rhombohedral BiZn2ScO6 (bismuth zinc scandium oxide) (No. 146) by r2SCAN => shear modulus 69.0 GPa, Young's modulus 182 GPa, Poisson ratio 0.32, density 6.85 g/cm³, hydrostatic bulk modulus 165 GPa, universal anisotropy index 0.07
La2Ag3GaAl4 (P-4m2) by r2SCAN => shear modulus 40.9 GPa, Young's modulus 105 GPa, Poisson ratio 0.29, density 6.13 g/cm³, hydrostatic bulk modulus 82.2 GPa, universal anisotropy index 0.40
rhombohedral Mg2CrV3O8 (magnesium chromium vanadium oxide) (No. 148) by r²SCAN+U => shear modulus 70.6 GPa, Young's modulus 187 GPa, Poisson ratio 0.33, density 4.26 g/cm³, hydrostatic bulk modulus 180 GPa, universal anisotropy index 0.41
monoclinic Zr2Fe2Ge2C (No. 12) by r2SCAN => shear modulus 87.8 GPa, Young's modulus 222 GPa, Poisson ratio 0.26, density 7.27 g/cm³, hydrostatic bulk modulus 154 GPa, universal anisotropy index 0.59
tetragonal CaSnS2F (No. 129) by r²SCAN+rVV10 => shear modulus 29.1 GPa, Young's modulus 74.6 GPa, Poisson ratio 0.28, density 4.05 g/cm³, hydrostatic bulk modulus 51.6 GPa, universal anisotropy index 1.3
rhombohedral Ag7Nb(SO4)6 (No. 148) by r2SCAN => shear modulus 13.7 GPa, Young's modulus 37.6 GPa, Poisson ratio 0.37, density 4.56 g/cm³, hydrostatic bulk modulus 46.4 GPa, universal anisotropy index 1.0
CsCl-type LuHg (Pm-3m) by r2SCAN => shear modulus 33.7 GPa, Young's modulus 88.9 GPa, Poisson ratio 0.32, density 13.2 g/cm³, hydrostatic bulk modulus 81.6 GPa, universal anisotropy index 0.86
hexagonal RbNiF3 by r²SCAN+U => shear modulus 36.3 GPa, Young's modulus 92.5 GPa, Poisson ratio 0.27, density 4.73 g/cm³, hydrostatic bulk modulus 68.3 GPa, universal anisotropy index 0.01; vs measured: density = 4.742 g/cm³ (6H, single crystal, X-ray density, X-ray diffraction)
cubic Pt3O4 (platinum oxide) (No. 223) by r2SCAN => shear modulus 62.5 GPa, Young's modulus 173 GPa, Poisson ratio 0.38, density 12.3 g/cm³, hydrostatic bulk modulus 240 GPa, universal anisotropy index 0.21; vs measured: Pt3O4 (cubic): density = 12.3 g/cm³
monoclinic Sc6BiSb2Se3 (No. 12) by r2SCAN => shear modulus 46.2 GPa, Young's modulus 115 GPa, Poisson ratio 0.25, density 5.75 g/cm³, hydrostatic bulk modulus 75.2 GPa, universal anisotropy index 0.73
tetragonal BaAu2S2 (barium gold sulfide) (No. 141) by r²SCAN+rVV10 => shear modulus 10.9 GPa, Young's modulus 30.2 GPa, Poisson ratio 0.38, density 7.52 g/cm³, hydrostatic bulk modulus 40.5 GPa, universal anisotropy index 5.9
monoclinic Cs2Li2PaTe4 (cesium lithium protactinium telluride) (No. 12) by r²SCAN+rVV10 => shear modulus 14.2 GPa, Young's modulus 35.8 GPa, Poisson ratio 0.26, density 5.28 g/cm³, hydrostatic bulk modulus 24.7 GPa, universal anisotropy index 0.26